Computed values

According to HSE06 ΔSCF on r2SCAN+rVV10 geometries, a surface O atom (bonded to 2 La, and to Ta of the adsorbate; 0.1 Å below the adsorbate-free surface's top heavy atom) beside the adsorbed product of the step O-H* + Ta(NtBu)(NEt2)3 → O-Ta(NtBu)(NEt2)2* + HNEt2 on hydroxylated hexagonal La<sub>2</sub>O<sub>3</sub>(0001) with a surface OH concentration of 10.0 × 10¹⁴ cm⁻² (coverage 0.83 per nm²) (remark: its lab check passed, but had no case like this; one of several forms of this termination; the surface is metastable, as it has a lower form; the substrate's O line converged slowly; the product may have lower forms; a little less sure, as it converged slowly) has an E<sub>B</sub>(O 1s) − E<sub>B</sub>(substrate O 1s) of 0.72 eV.